Computed values

* InGaZnO4 in the amorphous state, O atom (bonded to 1 In, 1 Ga and 2 Zn; 3.53 Å from the defect) at an O vacancy holding one H (charge +1; as H on metal; the missing O was bonded to 1 In, 1 Ga and 1 Zn; nearest metals Ga at 2.0 Å, Zn at 2.0 Å, In at 2.5 Å, Zn at 3.2 Å and In at 3.4 Å): DFT (r2SCAN) (remark: such values missed their lab check; a learned potential made the glass) ¹⁷O quadrupole coupling constant (C_Q) -2.23 MHz, EFG asymmetry parameter η 0.37